1. Ca₃GaAsO₃ [P6₃/mmc]: r²SCAN+D4 lowest optical phonon at the zone centre (negative if imaginary) -216.0 cm⁻¹
2. Ba₂SnGe (barium tin germanide) [Amm2], (001) in-plane biaxial strain of +0.75%: MACE-MPA-0 (machine-learned potential) lowest optical phonon at the zone centre (negative if imaginary) 58.67 cm⁻¹
3. trirutile ZnTa₂O₆, +1.5% strain applied along the [001] axis: r2SCAN lowest optical phonon at the zone centre (negative if imaginary) 27.79 cm⁻¹, mean electronic relative permittivity 5.118, long-wavelength refractive index (mean over directions) 2.262, birefringence (extraordinary less ordinary index) 0.086
4. Mo-Pd-Ir compound Mo₂Pd₅Ir [Amm2], shear strain of +1.12% between the [100] and [001] directions: PBEsol lowest optical phonon at the zone centre (negative if imaginary) 80.49 cm⁻¹
5. Zr-Au-Al compound ZrAuAl [F4̄3m]: LDA lowest optical phonon at the zone centre (negative if imaginary) 200.7 cm⁻¹
6. CoNiCuAl2 [P3m1]: EAM (force field) lowest optical phonon at the zone centre (negative if imaginary) 113.3 cm⁻¹
7. Ba-Sr-Zn compound Ba₂SrZn [P4mm]: PBEsol lowest optical phonon at the zone centre (negative if imaginary) 34.92 cm⁻¹, resistivity from phonons at 300 K (in the basal plane) 65.67 μΩ cm, resistivity from phonons at 300 K (along c) 73.02 μΩ cm, electron-phonon coupling constant λ 0.582, electrons' mean free path at 300 K 2.982 nm
8. Ti-Co-Ni-Al compound TiCoNiAl [F4̄3m]: PBEsol lowest optical phonon at the zone centre (negative if imaginary) 156.8 cm⁻¹
9. Ta2Ni2Sn [Cmmm]: r2SCAN lowest optical phonon at the zone centre (negative if imaginary) 76.75 cm⁻¹
10. Al₇P₃As₃Sb [R3m]: PBEsol lowest optical phonon at the zone centre (negative if imaginary) 38.31 cm⁻¹, mean lattice thermal conductivity at 300 K 24.65 W/(m K), lattice thermal conductivity across the c axis at 300 K 30.60 W/(m K), lattice thermal conductivity along the c axis at 300 K 12.74 W/(m K), mean lattice thermal conductivity at 300 K with a single isotope of each element 24.77 W/(m K)
11. double perovskite Ba₂InTaO₆: HSE06 lowest optical phonon at the zone centre (negative if imaginary) 56.98 cm⁻¹
12. AlB₅N₆ [P3m1], P = 10 GPa: PBEsol lowest optical phonon at the zone centre (negative if imaginary) 150.4 cm⁻¹, mean lattice thermal conductivity at 300 K 272.8 W/(m K), lattice thermal conductivity across the c axis at 300 K 356.9 W/(m K), mean lattice thermal conductivity at 300 K with a single isotope of each element 343.7 W/(m K)
13. Ti-Ru compound Ti₃Ru [Immm], under biaxial strain of +2% in the (001) plane, other dimensions fixed: PBEsol lowest optical phonon at the zone centre (negative if imaginary) 164.0 cm⁻¹
14. NbMoSSe₃ [P3m1]: r²SCAN+D3(BJ) lowest optical phonon at the zone centre (negative if imaginary) 24.31 cm⁻¹
15. Ca-La-Pd-Zn compound CaLaPdZn [F4̄3m]: HSE06 lowest optical phonon at the zone centre (negative if imaginary) 51.05 cm⁻¹
16. Y₂NBi [P4/nmm], under biaxial strain of +2% in the (110) plane, other dimensions fixed: r2SCAN lowest optical phonon at the zone centre (negative if imaginary) 47.80 cm⁻¹